Within PET-OMat-S (machine-learned potential), a neutral As vacancy (site 1 of 2) in B3N2As (P3m1) (48-atom cell, from the pure elements) is found to have an E_f of -1.74 eV.
CsTiO₆I(11-20) (P312) (t_film = 5.2 Å) was studied in r2SCAN meta-GGA, where its γ_surf equals 0.54 J/m2.